formula & space group & case & functional & result \\
\hline
rhombohedral Ag$_2$ScAlO$_4$ & No. 166 & - & DFT-HSE06 & calculated smallest valence-to-conduction band gap at the same k-point 3.800 eV \\
Nb$_6$Co$_7$ mu phase & - & ε_[0001] = -1%, uniaxial & DFT-PBEsol & cell volume per atom 13 Å3/atom \\
monoclinic CsCrSb$_2$S$_7$ & No. 5 & parallel spin configuration & PBEsol+U & cell volume per atom 30 Å3/atom \\
orthorhombic Sc$_2$S$_2$Se & No. 71 & under +3% shear between [001] and [100] & PET-MAD-S 1.6 (machine-learned potential) & energy relative to the unstrained structure 2.797 meV/atom; shear component of the stress tensor 1.317 GPa \\